DFT results

optB88-vdW predicts that a freestanding sheet of BiSnSbTe4 (two stacked monolayers, same orientation, tellurium above deeper-lying tellurium) (remark: doubtful) has an electron affinity of 4.72 eV.